When amorphous HfSiOxNy (Hf:Si = 79:21, O:N = 93:7) is calculated with r2SCAN with HSE06's shift (remark: a learned potential made the glass), the calculated Tauc gap is 4.87 eV and the RI at 633 nm is 2.033.

When amorphous Al60Si27Ca13 oxynitride with 49% N is calculated with r2SCAN with HSE06's shift (remark: a learned potential made the glass), the calculated Tauc gap is 4.53 eV and the RI at 633 nm is 1.862.

When amorphous Al0.51La0.34Ta0.15O1.65 is calculated with r2SCAN with HSE06's shift (remark: a learned potential made the glass), the calculated Tauc gap is 5.40 eV and the RI at 633 nm is 1.886.

When amorphous Hf33La28Nb22Sr17 oxide is calculated with r2SCAN with HSE06's shift (remark: a learned potential made the glass), the calculated Tauc gap is 4.80 eV and the RI at 633 nm is 2.047.

We ran r2SCAN with HSE06's shift on amorphous Ti0.59Al0.29Ta0.12O1.915 (remark: a learned potential made the glass) and found that its calculated Tauc gap is 4.24 eV and its RI at 633 nm is 2.153.

We ran r2SCAN with HSE06's shift on amorphous Ge37Se50Te13 (remark: a learned potential made the glass; this method failed a lab check: Tauc gap, between like materials) and found that its calculated Tauc gap is 1.06 eV.

When amorphous Ge34Sn12Se54 is calculated with r2SCAN with HSE06's shift (remark: a learned potential made the glass; this method failed a lab check: Tauc gap, between like materials), the calculated Tauc gap is 1.08 eV.

When amorphous HfLaOxNy (Hf:La = 56:44, O:N = 74:26) is calculated with r2SCAN with HSE06's shift (remark: a learned potential made the glass), the calculated Tauc gap is 3.60 eV and the RI at 633 nm is 2.240.